W4Se5S3 in Cm by PBE -> computed maximum gap around the Fermi energy 0.868 eV, computed electronic gap between occupied and empty levels 0.868 eV